Calculated properties

When ScZnAlSn (Pmmm) is calculated with HSE12s, the computed band gap Eg is 0.00 eV.
We ran PBEsol on intermetallic TaVAl6 (Amm2) and found that its computed band gap Eg is 0.00 eV.
When XeF4 (I4/m) (+4.5% shear, axes [001] and [110]) is calculated with LDA, the computed band gap Eg is 3.44 eV.
We ran GFN1-xTB (tight binding) on InB3P3As (Cm) (biaxially strained by -1% in the (001) plane) and found that its computed band gap Eg is 0.00 eV.
We ran DSH on MgCd3Zn2Se6 (magnesium cadmium zinc selenide) (P3m1) and found that its computed band gap Eg is 2.26 eV.
When C9H7P3 (P-1) (with the lattice vectors of C9H7As3) is calculated with BEEF-vdW, the computed band gap Eg is 1.07 eV.
When CsRbK2Ca4Bi4 (I4mm) (with the lattice vectors of CsRbK2Ca4Sb4) is calculated with SCAN0, the computed band gap Eg is 2.31 eV.
We ran r2SCAN+rVV10 on B4N2PSb (Cm) (biaxially strained by -1% in the (100) plane) and found that its computed band gap Eg is 0.00 eV.